DFT results

Compound	Symmetry	System	Functional	Result
HfZr2TiN4	Pmm2	biaxially strained by +3% in the (001) plane, cell otherwise fixed	MACE-MPA-0 (machine-learned potential)	energy relative to the unstrained structure 36.28 meV atom⁻¹; direction-averaged in-plane stress σ_ip (positive for tension) 15.71 GPa
Li2Sr2PAs	Pmm2	-	GGA-PBE	ΔH_f -0.93 eV atom⁻¹
CaSiO3	Pm-3m	on the lattice of PbSiO3	PBE0@PBE	calculated smallest valence-to-conduction band gap at the same k-point 5.323 eV
Cd3ZnS3Se	Pm	[010] axis strained uniaxially by +1.5%	HSE	calculated smallest valence-to-conduction band gap at the same k-point 2.226 eV